Computed values

amorphous Si3N4 with 4.3 NH2 and 4.3 NH per nm², MoO2Cl2 adsorbed on a full inhibitor layer of dichlorodimethylsilane (bound by SiMe2Cl2 + H* → SiC2H6Cl* + HCl; 2.6 per nm²), 1.16 nm² cell
functional: r²SCAN+rVV10
remark: one patch of a glass that a learned potential made; the slab has a lower form
shortest distance from the molecule's Cl to the surface's H: 2.48 Å
shortest distance from the molecule's Mo to the surface's N: 2.24 Å
height of the precursor's Mo above the undisturbed layer's top heavy atom: -0.7 Å
net Bader charge of the adsorbed molecule: -0.24 e

a-TiO2 slab with 4.1 surface OH per nm², MoO2Cl2 adsorbed on a full inhibitor layer of acetic acid (bound by AcOH + OH* → C2H3O2* + H2O; 4.1 per nm²), less one molecule per cell,, 1.46 nm² cell
functional: r²SCAN+rVV10
remark: one patch of a glass that a learned potential made
shortest distance from the molecule's Cl to the surface's H: 2.23 Å
shortest distance from the molecule's O to the surface's Ti: 2.14 Å
shortest distance from the molecule's Mo to the surface's O: 2.05 Å
height of the precursor's Mo above the undisturbed layer's top heavy atom: -0.4 Å
net Bader charge of the adsorbed molecule: -0.13 e

amorphous SiO2 with a methylated surface, used as a model of SiOCH, having 2.8 Si-CH3 and 1.4 OH per square nanometer, Si2Cl6 adsorbed, 1.45 nm² cell
functional: r²SCAN+rVV10
remark: one patch of a glass that a learned potential made; the slab may have a lower form
shortest distance from the molecule's Cl to the surface's H: 2.60 Å
net Bader charge of the adsorbed molecule: 0.02 e

a-Al2O3 slab with 7.2 surface OH per nm², MoCl5 adsorbed on a full inhibitor layer of methanethiol (bound by MeSH + OH* → CH3S* + H2O; 4.5 per nm²), less one molecule per cell,, 1.11 nm² cell
functional: r²SCAN+rVV10
remark: one patch of a glass that a learned potential made; the slab has a lower form
shortest distance from the molecule's Cl to the surface's H: 2.07 Å
shortest distance from the molecule's Mo to an inhibitor's S: 2.43 Å
height of the precursor's Mo above the undisturbed layer's top heavy atom: 0.1 Å
net Bader charge of the adsorbed molecule: -0.41 e

amorphous RuO2 film on Ru(0001) bearing 3.8 OH/nm² (model of the native oxide on Ru), HfCl4 adsorbed on a full inhibitor layer of acetic acid (bound by AcOH + OH* → C2H3O2* + H2O; 3.8 per nm²), less one molecule per cell,, 1.57 nm² cell
functional: r²SCAN+rVV10
remark: a better pose may have been missed; one patch of a glass that a learned potential made; the reference layer relaxed to a lower form
shortest distance from the molecule's Cl to the surface's H: 2.48 Å
shortest distance from the molecule's Cl to the surface's Ru: 2.44 Å
shortest distance from the molecule's Hf to the surface's O: 1.97 Å
height of the precursor's Hf above the undisturbed layer's top heavy atom: -1.4 Å
net Bader charge of the adsorbed molecule: 0.00 e

amorphous HfO2 with 6.7 OH per nm², HfCl4 adsorbed on a full inhibitor layer of acetylacetone (enol) (bound by Hacac + OH* → C5H7O2* + H2O; 3.3 per nm²), 1.19 nm² cell
functional: r²SCAN+rVV10
remark: one patch of a glass that a learned potential made; the adsorbed precursor has a lower state, perhaps behind a barrier
shortest distance from the molecule's Cl to the surface's H: 2.27 Å
shortest distance from the molecule's Hf to an inhibitor's C: 2.65 Å
height of the precursor's Hf above the undisturbed layer's top heavy atom: 1.1 Å
net Bader charge of the adsorbed molecule: -0.09 e

a-Si2N2O surface with 1.7 NH2 nm⁻², 3.4 OH nm⁻² and 3.4 NH nm⁻², PCl3 adsorbed, 1.18 nm² cell
functional: r²SCAN+rVV10
remark: one patch of a glass that a learned potential made; the slab has a lower form
shortest distance from the molecule's Cl to the surface's H: 2.48 Å
net Bader charge of the adsorbed molecule: -0.02 e